1. Ga4Al2N3P3 [P3m1]: DFT (PBEsol) volume 15 Å³/atom